DFT-r2SCAN predicts that Sr3N2 [R-3c] has a crystallographic density D_x of 4.29 g/cc and a cohesive energy of 3.64 eV atom⁻¹.